Calculated properties

We ran MS-PBEl on Pt2CaSb2 in P4/nmm, #129 and found that its density of electronic states g(E) within roughly 0.4 eV on either side of the Fermi level is 0.456 states/eV per atom.

We ran PBEsol on SnNb2SiAs2 in P-4m2, #115 (superlattice with a 1 + 1 repeat) and found that its density of electronic states g(E) within roughly 0.4 eV on either side of the Fermi level is 0.295 states/eV per atom.

When zeta-phase Ta4C3 is calculated with r2SCAN+SOC, the density of electronic states g(E) within roughly 0.4 eV on either side of the Fermi level is 0.243 states/eV per atom.

In experiments on MnB2 (P6/mmm), the ordered moment is 2.6 μB (for Mn, 77 K). We ran HSE06 on MnB2 (manganese diboride) in P6/mmm, #191 (remark: not the ground state) and found that its density of electronic states g(E) within roughly 0.4 eV on either side of the Fermi level is 0.247 states/eV per atom, its DOS spin polarization near EF is 49.83 % and its maximum local spin moment is 2.999 μ_B.

When AlPtCoMn in F-43m, #216 is calculated with mBEEF, the density of electronic states g(E) within roughly 0.4 eV on either side of the Fermi level is 0.264 states/eV per atom, the DOS spin polarization near EF is 51.71 % and the maximum local spin moment is 3.607 μ_B.

When ZnHf2N in Cmcm, #63 is calculated with SG4, the density of electronic states g(E) within roughly 0.4 eV on either side of the Fermi level is 0.397 states/eV per atom.

When Sc3Sb2Te in P-3m1, #164 is calculated with AM05, the density of electronic states g(E) within roughly 0.4 eV on either side of the Fermi level is 0.432 states/eV per atom.

We ran HSE06 on NbHfMgC in P2/c, #13 (superlattice with a 2 + 2 repeat) and found that its density of electronic states g(E) within roughly 0.4 eV on either side of the Fermi level is 0.421 states/eV per atom.